Calculated properties

CaNdMgTaO6 (space group Pc, No. 7); HSE (remark: 4f levels left out); calculated band gap 6.01 eV
Ba2LaMn3O7 (space group Pmmm); r²SCAN; enthalpy of formation -2.67 eV/atom
CaPd4Te2 (space group P42/mnm, No. 136), compare: mixture; GGA-PBEsol; V_PBEsol 19.20 A^3/atom; energy of formation ΔEf (GGA-PBEsol) -0.651 eV/atom
NiSnO3 (space group R-3, No. 148); r²SCAN; calculated density 6.75 g/cc; energy above the convex hull of competing phases 62 meV/atom; cohesive energy (E_coh) 4.81 eV/atom
Sr3Ag4Ga4 (space group Immm, No. 71); r²SCAN; volume 23.5 A^3/atom
Ca3Ga2Si3O12 (space group Ia-3d, No. 230); an independent-particle absorption spectrum (r2SCAN, shifted to HSE06's gap) (remark: 0.60 eV above the gap); photon energy at which the absorption coefficient reaches 1 μm⁻¹ 7.04 eV
La2Pt2O7 (space group Fd-3m, No. 227); r²SCAN; bulk modulus 187 GPa
alpha-Bi2Te3; rev-vdW-DF2; calculated density 7.62 g/cc; energy above the convex hull of competing phases -55 meV/atom; vs expt.: density 7.8587 g/cm³ (293 K, maximum-melting composition, slightly Bi-rich)
MnNiSb2 (space group P-3m1, No. 164); r²SCAN; modulus of elasticity in shear 41 GPa; Young's modulus E 104 GPa
double perovskite Ba2ScTaO6 (space group Fm-3m); r²SCAN; calculated density 7.09 g/cc; energy above the convex hull of competing phases -103 meV/atom; cohesive energy (E_coh) 6.81 eV/atom
Sn2Sb2Te4S (space group P-3m1, No. 164); HSE; calculated band gap 0.57 eV
Ga2SnTe (space group I-42d); Boltzmann equation in r2SCAN+rVV10; relative coherence contribution to the lattice thermal conductivity at room temperature (BTE, r2SCAN) 1.65 %; lattice thermal conductivity anisotropy ratio κ_max/κ_min at room temperature (BTE, r2SCAN) 1.15; lattice thermal conductivity along the least conductive direction at room temperature (BTE, r2SCAN) 8.45 W/m·K; r2SCAN BTE mode-averaged phonon linewidth normalized by frequency at room temperature 1.20 %; r²SCAN+rVV10 κl,avg at room temperature 9.29 W/m·K